DFT results

crystal & symmetry & case & method & remark & result \\
\hline
wurtzite Al$_{0.75}$Sc$_{0.25}$N co-doped with Ca (4.17% of cation sites) and Hf (4.17% of cation sites) & - & cell and ions relaxed to zero stress, single Al$_{32}$Sc$_{12}$Hf$_2$Ca$_2$N$_{48}$ SQS cell & r2SCAN+rVV10 & - & density 3.735 g/cm³; effective polar phonon frequency (perpendicular to c) 602 cm-1; effective polar phonon frequency (along c) 490 cm-1 \\
amorphous In-Ga oxide (In:Ga = 2:1) & - & Ga atom (bonded to 5 O; 2.57 Å from the defect) at interstitial H (charge +1; as a hydroxyl; nearest metals Ga at 2.5 Å, Ga at 2.6 Å, Ga at 2.6 Å, In at 2.8 Å and In at 2.9 Å) & DFT (r2SCAN) & such values missed their lab check; a learned potential made the glass & quadrupole coupling C_Q of ⁷¹Ga -5.1 MHz; field-gradient asymmetry η 0.49 \\
In-Ga-Zn oxide (amorphous, 2:1:2 metal atomic ratio) & - & O atom (neighbours Ga at 1.92 Å (which has 4 O), In at 2.11 Å (5 O), In at 2.21 Å (4 O); 3.25 Å from the defect) at an O vacancy (charge +1; the missing O was bonded to 3 In and 1 Zn; nearest metals In at 2.0 Å, Zn at 2.1 Å, In at 2.2 Å, In at 2.6 Å and Zn at 3.6 Å) & LAK on r2SCAN geometries & not checked against measurements; a learned potential made the glass; this form is never the stable one in HSE06 & isotropic ¹⁷O hyperfine coupling -34.9 MHz; principal ¹⁷O hyperfine value (smallest in size) -27.7 MHz; principal ¹⁷O hyperfine value (middle in size) -27.8 MHz; principal ¹⁷O hyperfine value (largest in size) -49.3 MHz \\
In-Ga-Zn oxide (amorphous, 2:1:1 metal atomic ratio) & - & O atom (bonded to 3 In and 1 Zn at 1.97 to 2.48 Å), quenched, defect-free, sample ID 4 & DFT (r2SCAN) & such values missed their lab check; a learned potential made the glass & quadrupole coupling C_Q of ¹⁷O -2.61 MHz; field-gradient asymmetry η 0.61 \\
gaseous GaMe2(OtBu)⁺ & - & doublet, cation of: (tert-butoxo)dimethylgallium & ωB97X-D3(BJ) & - & Hirshfeld charge on the Ga atom 0.64 e; Hirshfeld charge on each methyl ligand -0.02 e; Hirshfeld charge on the tert-butoxo ligand 0.41 e; Hirshfeld spin population on the Ga atom 0.01; Hirshfeld spin population on each methyl ligand 0.02; Hirshfeld spin population on the tert-butoxo ligand 0.95 \\
4H-SiC(0001), with one OH on each top Si atom & - & O atom (bonded to O and Si of the surface) of reacted atomic O (turned into HO2 (with OH from the slab, on Si)), coverage 1.02 per nm² & PBEsol ΔSCF on r2SCAN+rVV10 geometries & not checked against measurements; an idealized termination; other products may be lower; less sure, as electrons probably drifted into a level that the hole pulls down & core-level O 1s binding-energy shift (relative to O bonded to 2 H in gaseous H2O) -2.35 eV \\
Rh & Fm-3m & Ni on Rh's site at the 1/2⟨110⟩ 60° dislocation, Burgers vector 1/2⟨110⟩, line along ⟨110⟩, glide plane (111), one defect per 8.0 Å of line & DFT (PBEsol) & the same calculation in r2SCAN missed its lab check in other metals & binding energy to the dislocation (positive if they attract) 0.41 eV \\
gas-phase reaction Te(OtBu)2 + NH3 → Te(NH2)(OtBu) + tBuOH & - & - & CCSD(T)//PBE0-D3(BJ) & not checked against measurements; the barrier from the reactants' complex may be much higher & activation enthalpy at 298 K (one step, from separated reactants) 91.1 kJ/mol \\
AlN(11$\bar{2}$0) (clean surface) & - & reaction GaCH3(g) → GaCH3* (adsorption of a growth species), computational cell spanning 1.07 nm^2 & HSE06-D3(BJ)//r2SCAN+rVV10 & its k-points omit Γ, so the gap may be too wide & theoretical gap of the thin slab with its surface states (before adsorption) 4.75 eV; highest occupied level of the slab (before adsorption, relative to vacuum) -6.55 eV; lowest unoccupied level of the slab (before adsorption, relative to vacuum) -1.80 eV; theoretical gap of the thin slab with its surface states (with the molecule adsorbed) 3.74 eV; highest occupied level of the slab (with the molecule adsorbed, relative to vacuum) -5.70 eV; lowest unoccupied level of the slab (with the molecule adsorbed, relative to vacuum) -1.97 eV \\
a-InGaZnO$_4$ cooled at a rate of 270 × 10¹² K/s & - & O atom (bonded to 1 In and 2 Ga at 1.84 to 2.12 Å), quenched, defect-free, sample ID 3 & HSE06 on r2SCAN geometries & such values missed their lab check; a learned potential made the glass & quadrupole coupling C_Q of ¹⁷O 5.37 MHz \\
interstitial F in amorphous In-Ga oxide (In:Ga = 3:1) & - & at a site where it rests at charge -1 as a fluoride ion, with F bonded to Ga at 2.02 Å, In at 2.40 Å, In at 2.43 Å, Fermi level at the conduction band minimum, against ½F2 & HISS & a learned potential made the glass; not checked against measurements; one site in one model & formation energy (charge -1) -3.09 eV \\
In-Ga-Zn oxide (amorphous, 3:1:1 metal atomic ratio) & - & O atom (bonded to 1 In and 2 Ga; 3.69 Å from the defect) at interstitial H (charge +1; as a hydroxyl; nearest metals Zn at 2.4 Å, In at 2.6 Å, Ga at 2.7 Å, In at 3.1 Å and In at 3.1 Å) & DFT (r2SCAN) & such values missed their lab check; a learned potential made the glass & quadrupole coupling C_Q of ¹⁷O 5.14 MHz; field-gradient asymmetry η 0.51 \\
Ge-doped (10$\bar{1}$1)[1$\bar{2}$10] symmetric tilt GB in hcp Ru & - & substituted for the most compressed Ru atom, one solute atom per 0.66 nm² of grain boundary & DFT (r2SCAN) & this method missed its lab check & segregation energy from a substitutional site in bulk Ru (negative if bound) -0.71 eV \\
the gas-phase ion-pair formation e⁻ + SnMeCl3 → SnCl3⁻ + CH3⁺ + e⁻ & - & - & r2SCAN-D4//ωB97X-D3(BJ) & not checked against measurements & thermochemical threshold energy at 0 K 8.78 eV \\
amorphous SiO$_2$ with 4.1 OH/nm² & - & (1,3-cyclohexadiene)(p-cymene)ruthenium adsorbed on a full inhibitor layer of bis(dimethylamino)dimethylsilane (bound by SiMe2(NMe2)2 + H* → SiC4H12N* + C2H7N; 2.1 per nm²), supercell area 1.45 nm², p$_{gas}$ = 10 Pa & transition-state theory on optB88-vdW//r2SCAN+rVV10 & not checked against measurements; one patch of a glass that a learned potential made; the slab has a lower form; with estimated vibrations & log10 of the equilibrium fractional coverage by the intact molecule, ignoring reactions (250 °C) -4.6 \\
atomic N adsorbate/Ir(211) system & - & - & RPBE//rev-vdW-DF2 & the same calculation in rev-vdW-DF2 missed its lab check & formation energy (against NH3(g) and H2(g)) 0.47 eV \\